Computed values

Within HSE06 (partly with r2SCAN force constants) + T-matrix, a Zn-for-Si substitution in 3C-SiC in F-43m, No. 216 (charge -2) (remark: not checked against measurements; the defect's scattering is probably a little low; a weak resonance can come from the cell's size) is found to have a phonon frequency at the scattering resonance of 5.3 THz.